First-principles data

wurtzite AlN (space group P6₃mc, hexagonal), aluminum vacancy adjacent to scandium at the aluminum position (V_Al–Sc_Al), charge -1, spin 1, about Cs symmetry, nucleus: Al with 4 N at 1.87 to 1.89 Å, 1.89 Å from the atom with the most spin, mean of 2 alike
functional: PBEsol on HSE06 geometries
remark: the isotropic part lacks core polarization
isotropic ²⁷Al HFCC: -9.76 MHz
²⁷Al anisotropic hyperfine constant b (A∥ = a + 2b): 0.57 MHz

alpha-Al₂O₃ (space group R-3c, rhombohedral), aluminum vacancy adjacent to gallium at the aluminum position (V_Al–Ga_Al), charge -2, spin 1/2, about C1 symmetry, nucleus: Al with 6 O at 1.83 to 2.00 Å, 2.0 Å from the atom with the most spin
functional: HSE
remark: the isotropic part lacks core polarization
isotropic ²⁷Al HFCC: -11.5 MHz
²⁷Al anisotropic hyperfine constant b (A∥ = a + 2b): 0.97 MHz